Ba2HoTaO6 (barium holmium tantalate) (space group Fm-3m) by MS1 → max. atomic spin moment ms 3.885 μ_B